Simulation summary

crystal	functional	gate effective work function [eV]
HfN gate on 2.6 nm HfO2 with a 0.5 nm SiO2 interfacial layer (2 C + 1 N in the O plane, 2 atom(s) missing from the 2nd plane)	PBEsol interface line-up with HSE06 oxide band edges	4.08